Computed values

compound & case & functional & remark & result \\
\hline
dissociation of adsorbed AlClI₂ into AlClI* and I* on Al-terminated Ni₂Al₃(10-11) & - & r2SCAN+rVV10//rev-vdW-DF2 & the same calculation in rev-vdW-DF2 missed its lab check & activation energy from the adsorbed reactant 0.31 eV; transition-state energy relative to the gas-phase reactant -2.63 eV \\
reaction Mo((CH3)3CN)2Cl2* → Mo((CH3)3CN)2Cl* + Cl* on Mo(110) precovered with 3.4 C2H5 per nm² & surface cell area 1.75 nm² & rev-vdW-DF2 & this method missed its lab check on clean surfaces' barriers; it may split as it lands; the saddle has no imaginary mode on a rigid slab & activation energy from the adsorbed reactant 0.09 eV \\
reaction Al(Me-amd)Cl2* → Al(Me-amd)Cl* + Cl* on Al-terminated NiAl(100) & Me-amd: N,N'-dimethylacetamidinate & optB88-vdW//rev-vdW-DF2 & the same calculation in rev-vdW-DF2 missed its lab check & activation energy from the adsorbed reactant 0.48 eV; transition-state energy relative to the gas-phase reactant -3.15 eV \\
surface reaction CHCCHCHC_ads → CHCHC_ads + CHC_ads over Ir(100) & - & RPBE//rev-vdW-DF2 & - & activation energy from the adsorbed reactant 1.62 eV \\
Rh(acac)3(ads) → Rh(acac)2(ads) + acac(ads) on CO-precovered Rh(111) (3.8 CO/nm²) & 1.57 nm² cell, acac: acetylacetonate & r2SCAN+rVV10//rev-vdW-DF2 & the same calculation in rev-vdW-DF2 missed its lab check on clean surfaces' barriers; the energy of spin polarization is rev-vdW-DF2's; DFT didn't follow the whole path; the slab's lower magnetic state isn't used & activation energy from the adsorbed reactant 1.33 eV \\
reaction Al(dmap)(CH3)* → Al(dmap)* + CH3* on Al/Cu-terminated θ-CuAl2(101) & dmap: 1-dimethylamino-2-propoxide & optB88-vdW//rev-vdW-DF2 & the same calculation in rev-vdW-DF2 missed its lab check & activation energy from the adsorbed reactant 1.02 eV \\
reaction Ru(dmbd)(CO)3* → Ru(CO)3* + dmbd* on Al-terminated RuAl(100) precovered with 1.2 dmbd per nm² & 1.61 nm² cell, dmbd: 2,3-dimethylbutadiene & rev-vdW-DF2 & this method missed its lab check on clean surfaces' barriers & activation energy from the adsorbed reactant 0.69 eV \\
the reaction HfH(NH2)CpCl* → Hf(NH2)CpCl* + H* on Hf/N-terminated HfN(100) & - & rev-vdW-DF2 & this method missed its lab check & activation energy from the adsorbed reactant 0.98 eV \\